Simulation summary

* P63/mmc WB2(0001) on I-42d AgAlSe2(103): r2SCAN+rVV10 shortest interatomic distance across the interface 2.54 Å, interfacial dipole shift -0.591 eV
* interface of CdS0.125Se0.8125Te0.0625 with Cd0.625Mg0.375Se, strained to Zn0.125Cd0.875Se (001): HSE06 + spin-orbit coupling E_c(Cd0.625Mg0.375Se) - E_c(CdS0.125Se0.8125Te0.0625) 0.395 eV, E_v(CdS0.125Se0.8125Te0.0625) - E_v(Cd0.625Mg0.375Se) 0.365 eV, theoretical band gap of CdS0.125Se0.8125Te0.0625 1.32 eV, theoretical band gap of Cd0.625Mg0.375Se 2.08 eV